{"formula": "antipolar Pbca-Hf0.5Zr0.5O2 with 6.25% of the host cations replaced by aluminum and 1.56% of the oxygen sites left vacant to compensate", "case": "clamped to the polar phase's (111) plane at +2% biaxial strain, in its own lowest orientation, one quasi-random Hf15Zr15Al2O63 cell", "xc": "DFT (LDA)", "remark": "not checked against measurements", "smallest of the three pseudocubic lattice parameters [Å]": 4.995, "middle pseudocubic lattice parameter [Å]": 5.043, "longest pseudocubic lattice parameter [Å]": 5.206}
{"formula": "P21/c phase of HfO2", "case": "clamped to the polar phase's (011) plane at -1% biaxial strain, in its own lowest orientation", "xc": "DFT (PBEsol)", "remark": "not checked against measurements", "smallest of the three pseudocubic lattice parameters [Å]": 5.097, "middle pseudocubic lattice parameter [Å]": 5.176, "longest pseudocubic lattice parameter [Å]": 5.374}
{"formula": "antipolar orthorhombic (Pbca) ZrO2 with Ge on 6.25% of the cation sites", "case": "clamped to the polar phase's (111) plane at +2% biaxial strain, in its own lowest orientation, one quasi-random Zr30Ge2O64 cell", "xc": "DFT (LDA)", "remark": "not checked against measurements", "smallest of the three pseudocubic lattice parameters [Å]": 5.030, "middle pseudocubic lattice parameter [Å]": 5.048, "longest pseudocubic lattice parameter [Å]": 5.236}
{"formula": "antiferroelectric orthorhombic (Pbca) HfO2 doped with nitrogen at 6.25% of the anion sites and compensated by vacancies at 3.12% of the oxygen sites", "case": "stress-free, Hf32O58N4 cell", "xc": "DFT (r2SCAN)", "remark": "not checked against measurements", "smallest of the three pseudocubic lattice parameters [Å]": 5.023, "middle pseudocubic lattice parameter [Å]": 5.087, "longest pseudocubic lattice parameter [Å]": 5.207}
{"formula": "antipolar Pbca-HfO2 with 3.12% of the host cations replaced by barium and 1.56% of the oxygen sites left vacant to compensate", "case": "clamped to the polar phase's (111) plane at +1% biaxial strain, in its own lowest orientation, one quasi-random Hf31BaO63 cell", "xc": "DFT (LDA)", "remark": "not checked against measurements", "smallest of the three pseudocubic lattice parameters [Å]": 4.991, "middle pseudocubic lattice parameter [Å]": 5.050, "longest pseudocubic lattice parameter [Å]": 5.223}
{"formula": "antipolar Pbca-ZrO2 with 6.25% of the host cations replaced by yttrium and 1.56% of the oxygen sites left vacant to compensate", "case": "clamped to the polar phase's (001) plane at +1% biaxial strain, in its own lowest orientation, one quasi-random Zr30Y2O63 cell", "xc": "DFT (PBEsol)", "remark": "not checked against measurements", "smallest of the three pseudocubic lattice parameters [Å]": 5.005, "middle pseudocubic lattice parameter [Å]": 5.116, "longest pseudocubic lattice parameter [Å]": 5.318}
{"formula": "tetragonal (P42/nmc) ZrO2 with Cd on 3.12% of the cation sites and compensating vacancies on 1.56% of the O sites", "case": "stress-free, one quasi-random Zr31CdO63 cell", "xc": "DFT (LDA)", "remark": "not checked against measurements", "smallest of the three pseudocubic lattice parameters [Å]": 5.038, "middle pseudocubic lattice parameter [Å]": 5.038, "longest pseudocubic lattice parameter [Å]": 5.108}
{"formula": "La,Y-codoped t-Hf0.5Zr0.5O2 (P42/nmc) with 3.12% La and 3.12% Y on the cation sublattice and 1.56% of O sites vacant for charge compensation", "case": "stress-free, one quasi-random Hf15Zr15LaYO63 cell", "xc": "DFT (LDA)", "remark": "not checked against measurements; the tetragonal cell is distorted, and is tetragonal only on average", "smallest of the three pseudocubic lattice parameters [Å]": 5.059, "middle pseudocubic lattice parameter [Å]": 5.060, "longest pseudocubic lattice parameter [Å]": 5.120}
{"formula": "monoclinic HfO2 (P21/c) alloyed with Lu and Ta at 12.5% and 12.5% of the metal sites, respectively", "case": "stress-free, one quasi-random Hf24Lu4Ta4O64 cell", "xc": "r2SCAN+rVV10", "remark": "not checked against measurements", "smallest of the three pseudocubic lattice parameters [Å]": 5.093, "middle pseudocubic lattice parameter [Å]": 5.195, "longest pseudocubic lattice parameter [Å]": 5.255}
{"formula": "tetragonal (P42/nmc) phase of HfO2 doped with Dy on 6.25% of cation sites, with 1.56% of the O sites vacant for charge compensation", "case": "stress-free, one quasi-random Hf30Dy2O63 cell", "xc": "r2SCAN+rVV10", "remark": "not checked against measurements", "smallest of the three pseudocubic lattice parameters [Å]": 5.066, "middle pseudocubic lattice parameter [Å]": 5.075, "longest pseudocubic lattice parameter [Å]": 5.154}
{"formula": "Pbca HfO2 doped with 3.12% Si on the cation sublattice plus 3.12% uncompensated vacancies on the O sublattice", "case": "stress-free, one quasi-random Hf31SiO62 cell", "xc": "r2SCAN+rVV10", "remark": "not checked against measurements", "smallest of the three pseudocubic lattice parameters [Å]": 4.975, "middle pseudocubic lattice parameter [Å]": 5.054, "longest pseudocubic lattice parameter [Å]": 5.221}
{"formula": "tetragonal (P42/nmc) phase of ZrO2 doped with Ba on 3.12% of cation sites, with 1.56% of the O sites vacant for charge compensation", "case": "clamped to the polar phase's (001) plane at -2% biaxial strain, in its own lowest orientation, one quasi-random Zr31BaO63 cell", "xc": "DFT (PBEsol)", "remark": "not checked against measurements", "smallest of the three pseudocubic lattice parameters [Å]": 4.951, "middle pseudocubic lattice parameter [Å]": 5.170, "longest pseudocubic lattice parameter [Å]": 5.222}
{"formula": "antipolar orthorhombic (Pbca) Hf0.5Zr0.5O2 co-doped with 12.5 cat.% La and 12.5 cat.% Nb", "case": "stress-free, one quasi-random Hf12Zr12La4Nb4O64 cell", "xc": "DFT (PBEsol)", "remark": "not checked against measurements", "smallest of the three pseudocubic lattice parameters [Å]": 5.072, "middle pseudocubic lattice parameter [Å]": 5.124, "longest pseudocubic lattice parameter [Å]": 5.270}
{"formula": "antipolar orthorhombic (Pbca) Hf0.5Zr0.5O2 with Y on 6.25% of the cation sites and compensating vacancies on 1.56% of the O sites", "case": "clamped to the polar phase's (111) plane at +1% biaxial strain, in its own lowest orientation, one quasi-random Hf15Zr15Y2O63 cell", "xc": "DFT (PBEsol)", "remark": "not checked against measurements", "smallest of the three pseudocubic lattice parameters [Å]": 5.050, "middle pseudocubic lattice parameter [Å]": 5.107, "longest pseudocubic lattice parameter [Å]": 5.262}
{"formula": "polar orthorhombic Hf0.5Zr0.5O2 (space group 29) with a cation-site Ce fraction of 6.25%", "case": "clamped to the polar phase's (001) plane at 0% biaxial strain, in its own lowest orientation, one quasi-random Hf15Zr15Ce2O64 cell", "xc": "DFT (PBEsol)", "remark": "not checked against measurements", "smallest of the three pseudocubic lattice parameters [Å]": 5.061, "middle pseudocubic lattice parameter [Å]": 5.084, "longest pseudocubic lattice parameter [Å]": 5.260}
{"formula": "tetragonal (P42/nmc) Hf0.5Zr0.5O2 with Y on 6.25% of the cation sites and F on 3.12% of the anion sites", "case": "stress-free, one quasi-random Hf15Zr15Y2O62F2 cell", "xc": "DFT (PBEsol)", "remark": "not checked against measurements", "smallest of the three pseudocubic lattice parameters [Å]": 5.078, "middle pseudocubic lattice parameter [Å]": 5.087, "longest pseudocubic lattice parameter [Å]": 5.185}
{"formula": "polar orthorhombic HfO2 (space group 29) with a cation-site Ti fraction of 6.25%", "case": "clamped to the polar phase's (001) plane at -2% biaxial strain, in its own lowest orientation, one quasi-random Hf30Ti2O64 cell", "xc": "DFT (r2SCAN)", "remark": "not checked against measurements", "smallest of the three pseudocubic lattice parameters [Å]": 4.911, "middle pseudocubic lattice parameter [Å]": 5.137, "longest pseudocubic lattice parameter [Å]": 5.258}
{"formula": "monoclinic ZrO2 (P21/c) alloyed with Si at 6.25% of the metal sites", "case": "clamped to the polar phase's (001) plane at +3% biaxial strain, in its own lowest orientation, one quasi-random Zr30Si2O64 cell", "xc": "DFT (r2SCAN)", "remark": "not checked against measurements", "smallest of the three pseudocubic lattice parameters [Å]": 5.133, "middle pseudocubic lattice parameter [Å]": 5.211, "longest pseudocubic lattice parameter [Å]": 5.488}
{"formula": "tetragonal (P42/nmc) phase of ZrO2 doped with Sr on 3.12% of cation sites, with 1.56% of the O sites vacant for charge compensation", "case": "clamped to the polar phase's (001) plane at -1% biaxial strain, in its own lowest orientation, one quasi-random Zr31SrO63 cell", "xc": "DFT (LDA)", "remark": "not checked against measurements", "smallest of the three pseudocubic lattice parameters [Å]": 4.971, "middle pseudocubic lattice parameter [Å]": 5.061, "longest pseudocubic lattice parameter [Å]": 5.170}
{"formula": "antipolar orthorhombic (Pbca) ZrO2 co-doped with 6.25 cat.% Y and 6.25 cat.% Ta", "case": "clamped to the polar phase's (001) plane at -2% biaxial strain, in its own lowest orientation, one quasi-random Zr28Y2Ta2O64 cell", "xc": "DFT (PBEsol)", "remark": "not checked against measurements", "smallest of the three pseudocubic lattice parameters [Å]": 4.957, "middle pseudocubic lattice parameter [Å]": 5.155, "longest pseudocubic lattice parameter [Å]": 5.256}
{"formula": "non-polar orthorhombic (Pbcn) HfO2 with Zr on 75% of the cation sites, with the dopants filling adjacent cation planes in turn, normal to the polar phase's a axis", "case": "stress-free, Zr24Hf8O64 cell", "xc": "r2SCAN+rVV10", "smallest of the three pseudocubic lattice parameters [Å]": 4.979, "middle pseudocubic lattice parameter [Å]": 5.202, "longest pseudocubic lattice parameter [Å]": 5.678}
{"formula": "monoclinic ZrO2 (space group P21/c) with 12.5% Ce on the cation sublattice, the dopants stacked plane by plane in adjacent cation planes perpendicular to the c axis of the polar phase", "case": "stress-free, Zr28Ce4O64 cell", "xc": "DFT (r2SCAN)", "smallest of the three pseudocubic lattice parameters [Å]": 5.209, "middle pseudocubic lattice parameter [Å]": 5.262, "longest pseudocubic lattice parameter [Å]": 5.389}
{"formula": "vacancy-compensated La-doped ZrO2 (monoclinic, P21/c) with 12.5% La on cation sites and 3.12% vacancies on O sites", "case": "stress-free, one quasi-random Zr28La4O62 cell", "xc": "r2SCAN+rVV10", "remark": "not checked against measurements", "smallest of the three pseudocubic lattice parameters [Å]": 5.210, "middle pseudocubic lattice parameter [Å]": 5.273, "longest pseudocubic lattice parameter [Å]": 5.355}
{"formula": "vacancy-compensated Al-doped HfO2 (monoclinic, P21/c) with 6.25% Al on cation sites and 1.56% vacancies on O sites", "case": "clamped to the polar phase's (001) plane at +3% biaxial strain, in its own lowest orientation, one quasi-random Hf30Al2O63 cell", "xc": "DFT (LDA)", "remark": "not checked against measurements", "smallest of the three pseudocubic lattice parameters [Å]": 5.020, "middle pseudocubic lattice parameter [Å]": 5.107, "longest pseudocubic lattice parameter [Å]": 5.322}